Calculated properties

Compound & Method & Molar reaction entropy Δ$_r$S at T = 298 K and p = 1 bar [J/(mol K)] & Vibrational zero-point term in Δ$_r$H [kJ/mol] \\
\hline
gas-phase ligand exchange TiH(CH3)Cp2 + SiH4 → TiH2Cp2 + SiH3CH3 & ωB97X-D3(BJ) & 8.3 & 0.7 \\